Calculated properties

According to r2SCAN, Sr on La's site next to interstitial H in rhombohedral LaAlO3 [R-3c] has a metastable ε(-/2-) − E_v of 2.62 eV.
At the HSE06 level, F on O's site next to P on Ge's site in alpha-quartz GeO2 [P3121] shows a metastable ε(2+/+) − E_v of 4.37 eV and a metastable E_c − ε(2+/+) of 1.18 eV.